- Ti3O [#163]: r2SCAN heat of formation -1.52 eV atom⁻¹
- AlFe7 [#123]: r2SCAN heat of formation -0.10 eV atom⁻¹
- IrNdSi3 [#107]: r2SCAN mass per unit volume 7.89 g/cc, E_compound − E_competing phases -39 meV/atom, DOS(EF) 0.27 per eV per atom
- Rh2O3(II)-type indium oxide: HSE06 calculated band gap 2.48 eV; vs lab value: In2O3 (cubic, Ia-3): band gap = 2.8 eV (direct)